Simulation summary

r2SCAN meta-GGA predicts that a Ga atom (bonded to 4 O at 1.81 to 1.95 Å) in amorphous indium-gallium oxide (2:1 In:Ga) (quenched, defect-free, sample ID 7) (remark: such values missed their lab check; a learned potential made the glass; the sign means little, as η is near 1) has a ⁷¹Ga C_Q of 21.9 MHz and a η$_{Q}$ of 0.98. r2SCAN meta-GGA predicts that diffusion of the pair of substitutional Al and a vacancy on Ta sites along the Σ7 (21-30) twin boundary in WC-type TaN (remark: not checked against measurements; not relaxed in its magnetic state) has a ΔE$_{seg}$ (reference: same defect in bulk TaN, negative = segregation favored) of -1.44 eV. TASK predicts that N on O's site near the interface of SiO2 on the polar faces of GaN (0.7 Å into the amorphous SiO2 from interface 1, the Ga face, (0001), of GaN against SiO2, at a site bonded to 2 Ga + 1 Si) (remark: one site in one model; shallow levels aren't counted) has a stable charge state at the VBM of GaN of 0.00 e and a stable defect charge state at E$_{F}$ = E$_{C}$ of GaN of -1 e. DD-r²SCAN gives the H$_{\mathrm{i}}$-W$_{\mathrm{Hf}}$ associate in ordered Hf$_{0.5}$Zr$_{0.5}$O$_{2}$ (Pc) (total magnetic moment 1 μB for q = +2 and 2 μB for q = +1, metastable configuration at q = +2) (remark: the pair isn't bound at some charges) a (2+/+) CTL above the VBM of 3.29 eV and a (2+/+) CTL below the CBM of 3.04 eV.